Computed values

formula & system & method & remark & log₁₀[k(200 °C)/s⁻¹] & log₁₀[k(300 °C)/s⁻¹] & log₁₀[k(400 °C)/s⁻¹] \\
\hline
outward diffusion of C at the Si-terminated IrSi(011) surface & axes b < a < c, 1.3 C atoms/nm², from its most stable site up to 2.15 Å deep to that on the surface & BEEF-vdW + harmonic transition-state theory on rescaled rev-vdW-DF2 geometries and vibrations & not checked against measurements; a whole plane shifted sideways, so it may depend on the slab's size & 5.2 & 6.6 & 7.6 \\